DFT results

| Crystal | Symmetry | System | Method | Result |
|---|---|---|---|---|
| LaIrSe2S | Pnma | - | HSE06+D3 | atomic volume 20.3 Å3/atom |
| Tl3Ni4InO14 | R-3m | temperature: 900, bands: hse06, carriers: electrons, doping: 19 | strained cells' levels (r2SCAN, without spin-orbit coupling) | electron DP constant 3.1 eV |